DFT-PBEsol predicts that the Al1 Ca4 Si3 (0 0 1) surface [Imm2] has a surface energy of 0.52 J/m². DFT-r2SCAN predicts that the Co1 Os1 P7 Si1 (2 0 1) surface [Pc] (non-spin-polarized) (remark: may be polar) has a surface energy of 1.41 J/m². DFT-r2SCAN predicts that the (101) surface of Hf15OsO32 [P1] has a surface energy of 1.47 J/m². DFT-r2SCAN gives the Co1 Cu1 Ga6 Ni2 (01-12) surface [P3m1] (non-spin-polarized) a surface energy of 1.31 J/m². In the lab, Fe2O3 (R-3c) shows a mean surface energy of 1.35 J/m² (300 K). r2SCAN+U+rVV10 predicts that the (0001) surface of α-Fe2O3 [R-3c] has a surface energy of 1.64 J/m². r2SCAN+rVV10 predicts that the (201) surface of Nb4O5 [P42/nmc] has a surface energy of 1.78 J/m². DFT-r2SCAN gives the Li1 Mo4 Na3 Se8 W2 (0 1 0) surface [P-1] a surface energy of 0.39 J/m². r2SCAN+D4 predicts that the Ga1 Mo1 Te3 (0001) surface [P3] has a surface energy of 0.11 J/m². DFT-r2SCAN gives the (40-41) surface of TiTa3N4 [P-6m2] a surface energy of 2.74 J/m². DFT-r2SCAN predicts that the (102) surface of V2Re [I4/mmm] has a surface energy of 3.55 J/m². r2SCAN+rVV10 predicts that the (100) surface of HgB4As4S [I-4] has a surface energy of 0.68 J/m². DFT-r2SCAN predicts that the Hf7 O16 Pd1 (0 2 1) surface [Cc] has a surface energy of 1.57 J/m². DFT-r2SCAN predicts that the Ag1 In1 Mg2 S4 (1 1 -1) surface [Cm] has a surface energy of 0.51 J/m². r2SCAN+rVV10 gives the (010) surface of PtRhSbTe3 [P21] a surface energy of 0.67 J/m². DFT-r2SCAN gives the As1 Mn3 (0 1 0) surface [Cmcm] a surface energy of 0.88 J/m². DFT-r2SCAN predicts that the (31-2) surface of WMo2Al8 [C2/m] has a surface energy of 1.89 J/m².